Q: What does PBEsol give for ZrAuAl5 [P4/mmm, no. 123]?
A: The density of states within about 0.2 eV of the Fermi level is 0.439 states/eV per atom.

Q: What does CHGNet 0.3.0+D3(BJ) (machine-learned potential) give for BaTiWO6 [P312, no. 149]?
A: The elastic constant C44 is 21.01 GPa, the Poisson's ratio (Hill average) is 0.357, the longitudinal speed of sound in a polycrystal is 4.322 km/s, the transverse speed of sound in a polycrystal is 2.038 km/s and the elastic Debye temperature is 276.6 K.

In experiments on unstrained SrO (NaCl type, Fm-3m), the smallest direct gap is 5.79 eV (single crystal, 2 K, direct gap at X point).
Task: estimate the DD-PBE0 result for rock-salt SrO [Fm-3m] (-0.5% uniaxial strain along [110]).
Answer: theoretical smallest direct gap 5.668 eV

Q: What does PET-OMat-S (machine-learned potential) give for TiVInC [P6_3mc, no. 186]?
A: The elastic constant C44 is 89.76 GPa, the Poisson's ratio (Hill average) is 0.219, the longitudinal speed of sound in a polycrystal is 6.172 km/s, the transverse speed of sound in a polycrystal is 3.702 km/s and the elastic Debye temperature is 502.5 K.

Q: What does LDA give for TiSe2 [P42/mnm]?
A: The density of states within about 0.2 eV of the Fermi level is 0.209 states/eV per atom.

Experiment gives HfO2 (monoclinic, P21/c) a highest zone-centre phonon of 774 cm⁻¹ (highest Raman-active mode, Raman spectroscopy).
Q: What does r2SCAN give for HfO2 [Pca21] (remark: without LO-TO splitting)?
A: The highest zone-center phonon is 752 cm⁻¹.

Task: estimate the PET-OMAD-S (machine-learned potential) result for MgGa2GeN4 [I-42m, no. 121] (remark: without LO-TO splitting).
Answer: highest zone-center phonon 695 cm⁻¹

Task: estimate the WC result for K2NaCuF6 [Fm-3m] (remark: doubtful: it includes the strain energy of another functional's geometry).
Answer: formation energy -2.28 eV per atom

Task: estimate the LDA result for AgTlInAlF6 [F-43m, no. 216] (remark: doubtful).
Answer: hole mass (harmonic mean over directions) 4.913 m_e

Task: estimate the r2SCAN result for Zn5SeTe4 [R3m, no. 160].
Answer: formation energy -0.60 eV per atom

Q: What does PBEsol give for VMnF6 [R-3, no. 148] (remark: not the ground state)?
A: The density of states within about 0.2 eV of the Fermi level is 0.994 states/eV per atom, the spin polarisation near the Fermi level is -81.42 %, the shear modulus (Hill average) is 19.68 GPa, the Young's modulus (Hill average) is 39.28 GPa, the elastic constant C11 is 34.81 GPa and the elastic constant C12 is -13.80 GPa.

Task: estimate the PBEsol result for Cr3MnAl2 [P4mm, no. 99].
Answer: lowest optical phonon at the zone centre (negative if imaginary) 162.5 cm⁻¹